Simulation summary

* Hf3S8Zr (R-3m, rhombohedral), two-dimensional structure, thickness of 2 layers: N12-SX ionization potential 7.0 eV
* Ba4Br5Sb (110) surface (C2/m, monoclinic), film thickness 19.0 Å: HSE12 ionization potential 4.3 eV